Calculated properties

crystal	symmetry	system	theory	remark	surface energy [J m⁻²]	observed
SnGa2InAu2	P-4m2	(100)-oriented surface	r2SCAN+rVV10	-	0.83	-
InPtTi	F-43m	(331)-oriented surface	r2SCAN+rVV10	-	1.45	-
ordered TiTa0.5Nb0.5	Immm	(011)-oriented surface	r2SCAN+rVV10	-	2.40	-
fluorite-type PtSn2	Fm-3m	(110) surface	r2SCAN+rVV10	-	0.85	-
WZr	Pm-3m	(210)-oriented surface	PBE	-	2.08	-
boron nitride	Fmm2	(010)-oriented surface	r2SCAN+rVV10	-	0.20	-
CsCa(CN)3	Fm-3m	(100) surface	r2SCAN+rVV10	-	0.23	-
NbTaCsS4	P2_1/m	(001)-oriented surface	r2SCAN	-	0.27	-
Nd4N2Se3	C2/m	(001) surface	r2SCAN	-	0.76	-
AlCa6SbO2	P4/mmm	(100)-oriented surface	r2SCAN	-	0.77	-
BaPtAl	P213	(210) surface	r2SCAN	-	0.79	-
Heusler YPd2Pb	Fm-3m	(110) surface	r2SCAN+rVV10	-	1.22	-
GaPd5P	P4/mmm	(101)-oriented surface	r2SCAN	-	1.47	-
ordered Sn0.5Ge0.5Se0.5S0.5	P2_1/m	(011)-oriented surface	r2SCAN+rVV10	-	0.38	-
MgYGeCl	P3m1	(11-20)-oriented surface	r2SCAN	-	0.87	-
Sn2Hf2CaLi	P-4m2	(001)-oriented surface	PBE	perhaps lowered by a distortion	0.66	-
ordered HfNI0.5Cl0.5	P2_1/m	(001)-oriented surface	r2SCAN+D4	-	0.07	-
TlCsF2	Pmmn	(011)-oriented surface	r2SCAN+rVV10	-	0.22	-
calcium magnesium silicide	Pnma	(001)-oriented surface	r2SCAN	-	0.94	-
Al4PtCaSi2	R-3m	(10-14)-oriented surface	r2SCAN	-	0.99	-
PaNdN2Se	P2/m	(11-1)-oriented surface	r2SCAN	-	0.77	-
Zn3Mo2B2	Cmmm	(010)-oriented surface, alternate slab termination	r2SCAN+rVV10	-	1.51	-
face-centered cubic platinum	-	(111)-oriented surface	r2SCAN	-	1.68	Pt (Fm-3m): mean surface energy = 2.28 J/m² (at the melting point)
bcc vanadium	-	(211)-oriented surface	r2SCAN	-	2.97	V (bcc, Im-3m): mean surface energy = 2.5 J/m²
C14 Laves phase Re2Y	-	(0001)-oriented surface	r2SCAN	-	2.22	-
BaK2Te2	C2/m	(100)-oriented surface	r2SCAN+rVV10	-	0.27	-
SnLa3	Pm-3m	(111)-oriented surface	PBE	-	0.76	-
PtIrGe	Pnma	(102)-oriented surface	r2SCAN	-	1.87	-
LaZrRh2	Pm-3m	(111) surface	r2SCAN+rVV10	-	1.48	-
PtTe	R-3m	(0001)-oriented surface	r2SCAN+rVV10	-	0.31	-
Pt2Hg	Fd-3m	(111) surface, another cut	PBE	perhaps lowered by a distortion	0.58	-
cubic magnesium stannide	-	(110)-oriented surface	r2SCAN	-	0.68	-